{"compound": "Li2S", "space_group": "Immm, no. 71", "system": "neutral S self-interstitial (S_i), 24-atom simulation cell, +3.6% equibiaxial strain parallel to (110)", "method": "HSE06", "calculated widest gap near the Fermi level [eV]": 3.119, "calculated gap between filled and empty levels [eV]": 3.119}
{"compound": "CdMgSSe", "space_group": "R3m", "method": "PBEsol", "lattice constant a [Å]": 4.155, "lattice constant c [Å]": 20.36}
{"compound": "In3Ga3As4Sb2", "space_group": "P3m1", "system": "Ge substituting for Sb (next to 4 Ga), 1 in 6", "method": "PBEsol+D3", "remark": "doubtful: it includes the strain energy of another functional's geometry", "substitution energy [eV]": 0.38}
{"compound": "CdBe4S3Se2", "space_group": "Cm", "system": "neutral Be vacancy (site 2 of 4), 30-atom cell", "method": "r2SCAN", "remark": "doubtful: the moment doesn't fit the electron count, so bands are partly filled on this k-mesh", "calculated widest gap near the Fermi level [eV]": 2.230, "calculated gap between filled and empty levels [eV]": 0.000}
{"compound": "AlBN2", "system": "2D sheet", "method": "PBE", "ionization potential [eV]": 5.30}
{"compound": "delafossite CuInO2", "space_group": "R-3m", "system": "(11-20) surface, 8.4 Å film", "method": "vdW-DF-cx", "electron affinity [eV]": 4.41}
{"compound": "ordered NiP0.5As0.5(11-20)", "space_group": "P-6m2, no. 187", "system": "thickness t = 7.0 Å", "method": "LDA", "remark": "doubtful: it includes the strain energy of another functional's geometry", "surface energy [J/m2]": 0.94}
{"compound": "Co2Al", "space_group": "P-3m1, no. 164", "system": "neutral vacant Al site (VAl), cell size N_atoms = 36", "method": "LDA", "density of states within about 0.4 eV of the Fermi level [states/eV per atom]": 1.149, "spin polarisation near the Fermi level [%]": -52.19, "net spin moment of the cell [μB]": 21.2, "largest spin moment on one atom [μB]": 1.594}
{"compound": "MgGeP2(010)", "space_group": "Pna21, no. 33", "system": "thickness t = 16.3 Å", "method": "HSE06", "electron affinity [eV]": 3.80}
{"compound": "rhombohedral Sb2Se3", "system": "2D sheet, layer number N = 1", "method": "r²SCAN+rVV10", "electron affinity [eV]": 4.76, "measured": "Sb2Se3 (Pnma): electron affinity = 4.15 eV"}
{"compound": "Mo3CrN4", "space_group": "P-3m1, no. 164", "method": "SevenNet-l3i5 (machine-learned potential)", "volume [Å³/atom]": 9.9}
{"compound": "ZrNbF6", "space_group": "Fm-3m, no. 225", "system": "Sc-for-Zr substitution (ScZr), 1 of 4 replaced", "method": "r2SCAN", "substitution energy [eV]": -2.25}
{"compound": "ZnSiN2", "space_group": "P3m1, no. 156", "method": "HSE06@PBE", "calculated band gap [eV]": 2.09}
{"compound": "B2 AuMg(110)", "system": "thickness t = 4.6 Å", "method": "PBE+D3(BJ)", "calculated band gap [eV]": 0.00}
{"compound": "Mg2ZnO3", "space_group": "P-3m1", "method": "PET-MAD-S 1.6 (machine-learned potential)", "volume [Å³/atom]": 9.5}
{"compound": "NbWS4", "space_group": "P-6m2", "system": "Bi substituting for Nb, 1 in 4", "method": "r²SCAN+rVV10", "substitution energy [eV]": 5.53}
{"compound": "PbSnSSe(11-20)", "space_group": "R3m, no. 160", "system": "thickness t = 8.5 Å", "method": "PBE0@PBE", "electron affinity [eV]": 3.00}
{"compound": "PdNiSi", "space_group": "P31m, no. 157", "system": "Sn-for-Si substitution (SnSi) (next to 3 Ni and 6 Pd), 1 of 9 replaced", "method": "r2SCAN", "substitution energy [eV]": 1.11}
{"compound": "ordered PbSe0.75S0.25", "space_group": "Pm-3m, no. 221", "method": "PBE", "elastic Debye temperature [K]": 200.9}
{"compound": "Mo3ReS8", "space_group": "Cm, no. 8", "system": "2D sheet, layer number N = 1", "method": "PBE+D3(BJ)", "calculated band gap [eV]": 0.00}
{"compound": "GaAl2P3(100)", "space_group": "I-4m2, no. 119", "system": "thickness t = 7.8 Å", "method": "HSE06@PBE", "calculated band gap [eV]": 2.14}
{"compound": "TlI", "space_group": "I4/mmm", "system": "neutral I interstitial, under +1% of biaxial strain in the (001) plane, 32-atom cell", "method": "LDA", "remark": "doubtful", "net spin moment of the cell [μB]": 0.000, "largest spin moment on one atom [μB]": 0.000}
{"compound": "tetragonal SiS2", "space_group": "I-42d, no. 122", "system": "neutral S self-interstitial (S_i), S-rich case, periodic cell with 24 atoms", "method": "PBE", "formation energy [eV]": 1.48}
{"compound": "beta-Sn3N4(0001)", "system": "thickness t = 3.5 Å", "method": "PBE", "mean distance to the nearest neighbour [Å]": 2.037, "distance between the film's outermost nuclei [Å]": 3.024, "shortest distance between two atoms [Å]": 2.023}
{"compound": "HfSn2GeO8", "space_group": "Imm2, no. 44", "method": "PBEsol", "remark": "doubtful: it includes the strain energy of another functional's geometry", "formation energy [eV/atom]": -2.14}
{"compound": "B2 ScAg(110)", "system": "thickness t = 12.0 Å", "method": "MACE-MPA-0 (machine-learned potential)", "surface energy [J/m2]": 1.06}
{"compound": "Li3Pb", "space_group": "Fm-3m, no. 225", "system": "neutral H interstitial (H_i), Pb-rich case, periodic cell with 32 atoms", "method": "LAK", "remark": "doubtful: it includes the strain energy of another functional's geometry", "formation energy [eV]": 0.50}
{"compound": "SrCuSb", "space_group": "P63/mmc, no. 194", "system": "neutral Cu self-interstitial (Cu_i), cell size N_atoms = 24", "method": "PBEsol", "largest shift of a host atom [Å]": 0.603}
{"compound": "ordered Ge0.5Si0.5O2", "space_group": "I-4, no. 82", "method": "MACE-MPA-0 (machine-learned potential)", "formation energy [eV/atom]": -2.38}
{"compound": "Y4AgHg2In(11-20)", "space_group": "R-3m, no. 166", "system": "thickness t = 10.3 Å", "method": "PBEsol", "density of states within about 0.2 eV of the Fermi level [states/eV per atom]": 1.157}
{"compound": "RbBSe3", "space_group": "P21/c", "system": "(001) surface, 5.9 Å film", "method": "HSE06@PBE", "electron affinity [eV]": 2.66}
{"compound": "Ga6P3Sb2As(100)", "space_group": "C2, no. 5", "system": "thickness t = 18.4 Å", "method": "r²SCAN+SOC", "remark": "doubtful: it includes the strain energy of another functional's geometry", "surface energy [J/m2]": 0.62}